According to PET-OMat-S (machine-learned potential), Lu2 S2 Te1 [P-3m1, No. 164] has an enthalpy of formation of -1.8 eV per atom. According to DFT-PBEsol, Ga6 La3 Sc1 Y5 [F222, No. 22] has an enthalpy of formation of -0.5 eV per atom. According to optB86b-vdW+U, Cd1 Li2 Se4 Si1 [I-42m, No. 121] has a me* of 0.19 m0. At the DFT-PBEsol level, Sc2AlGaN4 [Pm] (at 10 GPa) shows a volume of 11 Å^3/atom. At the MS1 level, silver hydrogen difluoride [P63/mmc, No. 194] (remark: doubtful) shows a directional harmonic mean hole mass ⟨1/mh*⟩⁻¹ of 5.726 m0. At the DFT-r2SCAN level, Ba5 Cd8 La2 Sr1 [I4/mmm, No. 139] (lattice parameters set to Ba5SrLa2In8 values) shows a calculated band gap Eg of 0.0 eV. According to rev-vdW-DF2, Ca2PbCl6 [P-31m] (-1.5% biaxial strain in the (0001) plane) has a strain energy Es of 2.189 meV/atom and a mean in-plane stress (negative in compression) of -0.758 GPa. At the GFN1-xTB (tight binding) level, ZrS3 [P21/m] (+4.5% shear strain between [001] and [010]) (remark: doubtful: it relaxed to a cell whose proportions differ from the given one's by over 8%) shows a calculated minimum vertical band gap of 1.161 eV. In the lab, unstrained ZrS3 (ZrSe3 type, P21/m) shows a smallest direct gap of 2.57 eV (single crystal, E perpendicular to b, optical absorption). According to rVV10, Sn4H8N2S2 [C2/c] (+2% biaxial strain in the (001) plane) has a volume of 17 Å^3/atom. At the DFT-r2SCAN level, Co1 P1 W4 [P4/mcc, No. 124] shows an electronic density of states near the Fermi level (within about 0.4 eV) of 0.434 states/eV per atom. At the DFT-PBEsol level, F6 In1 Tl1 [P3, No. 143] (remark: doubtful) shows a directional harmonic mean hole mass ⟨1/mh*⟩⁻¹ of 2.388 m0. According to HSEsol, Ag1 F1 La1 Sb1 [P4/nmm, No. 129] (remark: doubtful: the gap is so narrow that the bands may be crossed or inverted) has a calculated minimum vertical band gap of 0.197 eV. According to DFT (LDA), L12 TiPd3 [Pm-3m] (-2.4% biaxial strain in the (111) plane) has a lowest ω_opt(Γ) (< 0 if imaginary) of 144.8 cm-1. According to AM05, 211 MAX phase Nb2AlC (+1.2% strain applied along the [11-20] axis) has an electronic density of states near the Fermi level (within about 0.2 eV) of 0.400 states/eV per atom. At the DFT-r2SCAN level, Cd1 K1 Rb1 Te1 [F-43m, No. 216] shows a lowest ω_opt(Γ) (< 0 if imaginary) of 41.56 cm-1. According to DFT-r2SCAN, LaPt2Sn2 [P4/nmm] has a density ρ of 11.18 g/cm3, an avg. NN distance rNN of 2.810 Å, an a-axis length of 4.627 Å, a unit-cell edge length c of 10.63 Å and a mean distance between the Sn site and its first-shell neighbors of 2.672 Å. According to PET-MAD-S 1.6 (machine-learned potential), Ge2 Sn1 Te4 [C2/m, No. 12] (remark: without LO-TO splitting) has a highest-frequency Γ mode without LO–TO splitting of 191 cm-1. According to MACE-MPA-0 (machine-learned potential), Ag2 Li7 [P-31m, No. 162] has a bulk modulus B0 of 26 GPa. At the DFT-HSE06 level, AgAlSeSO8 [Cm] shows a calculated band gap Eg of 4.5 eV. At the r2SCAN0 level, LN-type zinc tin trioxide shows a volume of 11 Å^3/atom. According to MVS, ordered TiP0.5Sb0.5 [P63/mmc, No. 194] (-1% strain applied along the [11-20] axis) has an electronic density of states near the Fermi level (within about 0.2 eV) of 0.333 states/eV per atom. According to N12-SX, Ba1 Cu1 La1 Mg2 [P4/mmm, No. 123] has a calculated band gap Eg of 0.0 eV. At the PET-OMAD-S (machine-learned potential) level, Sn2Ge7Si [Cm] shows a bulk modulus B0 of 59 GPa. According to DFT-PBEsol, Au6 Mg1 Pt1 [I4/mmm, No. 139] has a single-crystal elastic constant C33 of 188.3 GPa, a single-crystal elastic constant C44 of 36.44 GPa, a polycrystalline Poisson's ratio ν (Hill average) of 0.416, an isotropic aggregate VP of 3.418 km/s, a transverse sound velocity vt of the polycrystalline aggregate of 1.294 km/s and a θD from elastic constants of 171.3 K.